Q: What does DFT-LDA give for Ge3C (R3m)?
A: The electronic DOS in a window of about ±0.2 eV centered on the Fermi energy is 0.158 states/eV per atom.

Task: estimate the PET-MAD-S 1.6 (machine-learned potential) result for Mo6GaAs (Pm-3) (biaxial ε∥ = +1%, (001) plane).
Answer: ΔE vs. the undeformed cell 3.679 meV atom⁻¹ and average in-plane stress (tensile positive) 4.029 GPa

Task: estimate the DFT (PBE) result for TiBi2S6 (Fdd2) (-1.5% biaxial strain in the (001) plane).
Answer: ΔE vs. the undeformed cell 0.718 meV atom⁻¹ and average in-plane stress (tensile positive) -0.219 GPa

Q: What does DFT (PBEsol) give for ScCrH2 (Pmmm) (+2% strain along the [001] axis, no transverse cell relaxation)?
A: The electronic DOS in a window of about ±0.2 eV centered on the Fermi energy is 0.447 states/eV per atom, the mean Fermi velocity ⟨vF⟩ is 3.096 10⁵ m/s, the spin polarisation in the vicinity of the Fermi level is -11.25 %, the maximum atom-resolved spin moment is 1.758 Bohr magnetons, the ΔE vs. the undeformed cell is 2.036 meV atom⁻¹ and the applied uniaxial stress (σ > 0 for tension) is 3.011 GPa.